Crystal  Symmetry  measured  Theory  Result
Rb2NaCrF5  I4/mmm  -  r2SCAN+U+rVV10  computed E_g (direct) 2.46 eV
zinc silicate phase II  -  Zn2SiO4 (willemite, R-3): band gap 5.4 eV  r²SCAN  computed E_g 3.40 eV